When HfCl4 adsorbed on α-quartz SiO2(10-10) with 7.6 vicinal silanols per nm² (0.76 intact molecules per nm²) is calculated with rev-vdW-DF2//r2SCAN+rVV10 (remark: the same calculation in r2SCAN+rVV10 missed its lab check), the ΔE$_{ads}$ (negative means binding) is -0.79 eV.

When Sb_W point defect in suspended monolayer 2H-WS$_2$ is calculated with dielectric-dependent range-separated hybrid r2SCAN, the stable charge state, max. is 1 e and the lowest accessible stable charge state q is -1 e.

When interstitial H in amorphous InGaZnO4 (cooled at 270 K/ps) (168-atom sample no. 7) is calculated with DFT (r2SCAN) (remark: a learned potential made the glass; the activation energy is too high, to judge by measurements), the long-range migration barrier from the lowest-energy site, charge state +1 is 1.34 eV.

When an AbC BcA-stacked parallel ZrSe$_2$ bilayer (stacking listed bottom to top, anions in uppercase) is calculated with r2SCAN+rVV10, the interlayer separation measured between the facing planes of atoms is 3.240 Å, the interlayer shear mode of rigid layers is 10.0 cm^-1 and the rigid-layer breathing mode frequency is 30.1 cm^-1.

We ran CCSD(T)//PBE0-D3(BJ) on the gas-phase reaction ZnCl → Zn + Cl and found that its BDE_298 is 201.5 kJ mol⁻¹.

We ran ωB97M-V//r2SCAN+rVV10 on the ligand transfer F* + AlCl(CH3)2 → Cl* + AlF(CH3)2, which hands Cl to a top Zr atom (originally bonded to 6 F; already with 1 Cl in place of as many F) on (100) surface of β-ZrF$_4$ (in-plane supercell area: 1.54 nm2) (remark: r2SCAN+rVV10 missed its lab check on barriers; a higher saddle may lie on the way; a lower path may exist) and found that its activation energy from the adsorbed state is 0.59 eV, its relative energy of the transition state, with the separated reactants as zero is -1.18 eV, its barrier for the reverse step, starting from the adsorbed products is 0.47 eV and its highest overall barrier between any state and a later state, with the desorption step counted is 2.17 eV.

When Ti-for-Ga substitution at the (10$\bar{1}$0) 180° domain wall of wurtzite-structure GaN (zigzag IDB* wall, defect charge q = +1, A$_{wall}$ = 99 Å² per defect) is calculated with r2SCAN+rVV10 (remark: not checked against measurements; uncorrected for its images' field, which can attract the wall), the defect–domain-wall binding energy (positive = attractive) is 0.138 eV and the absolute difference in defect energy between the two domains is 0.000 eV.

We ran HSE06 on r2SCAN+rVV10 geometries on tetragonal (P42/nmc) HfO2 with Y on 3.12% of the cation sites, Gd on 3.12% of the cation sites and compensating vacancies on 1.56% of the O sites (stress-free, one quasi-random Hf30YGdO63 cell) (remark: the same calculation in r2SCAN+rVV10 missed its lab check) and found that its relative energy (polar Pca2_1 phase = 0) is 39.2 meV per formula unit.

We ran rev-vdW-DF2//r2SCAN+rVV10 on the reaction Al* + 3 F* + 2 SiCl4(g) → Al vacancy + AlFCl2(g) + 2 SiFCl3(g) at a top Al atom (originally bonded to 3 O and 3 F) on fluorinated α-Al$_2$O$_3$(0001) with 15.3 F/nm² (in-plane supercell area: 1.37 nm2) (remark: r2SCAN+rVV10 missed its lab check on which materials etch) and found that its overall energy of reaction per atom etched is 3.53 eV.

We ran detailed balance with unit sticking on rev-vdW-DF2 on cyclo-C(CHCH$_3$)CHCHCHCH_ads at the Ru(10$\bar{1}$1) surface (remark: this method missed its lab check on binding energies) and found that its log10 of the desorption rate constant in s⁻¹ at 200 °C is -23.4, its log10 of the desorption rate constant in s⁻¹ at 300 °C is -16.0 and its log10 of the desorption rate constant in s⁻¹ at 400 °C is -10.8.

When the reaction O-H* + MoO2Cl2 → O-MoO2Cl* + HCl at a full inhibitor layer of (dimethylamino)trimethylsilane (bound by SiMe3(NMe2) + H* → SiC3H9* + C2H7N; 2.7 per nm²) on Mo native oxide, modeled as a-MoO$_3$ with 4.1 OH/nm² (1.46 nm² periodic slab, gas held at 10 Pa) is calculated with transition-state theory on ωB97M-V//r2SCAN+rVV10 (remark: not checked against measurements; a surface atom is drawn up, over an unknown barrier; from a constrained structure, not a true saddle; one patch of a glass that a learned potential made; the products lie above the transition state; with estimated vibrations), the Arrhenius E$_a$ of the reaction from the adsorbed state at 400 °C is 0.39 eV, the log10 of the forward rate constant from the adsorbed state (s⁻¹) at 400 °C is 10.3 and the log10 of the reactive sticking probability at 400 °C is -4.6.

We ran transition-state theory on optB88-vdW//r2SCAN+rVV10 on MoCl5 adsorbed on a full inhibitor layer of butyl(dimethylamino)dimethylsilane (bound by SiMe2(nBu)(NMe2) → SiC8H20N* + ½ H2; 2.0 per nm²), less one molecule per cell, on bare Mo(110) surface (1.54 nm² periodic slab, gas held at 10 Pa) (remark: not checked against measurements; with estimated vibrations) and found that its log₁₀ of the equilibrium fractional surface coverage of the undissociated molecule at 400 °C, reactions excluded is 0.0.